Computed values

Calculations on monoclinic Ca2CoZrO6 (#14) with r2SCAN+U shifted to the HSE06 gap yield a real part of the refractive index at 589 nm with the electric field 16° off the a axis of 2.55, an index of refraction at 589 nm for light polarized 51° from the c-axis of 2.56 and a refractive index at 589 nm for light polarized at 4° to b of 2.58.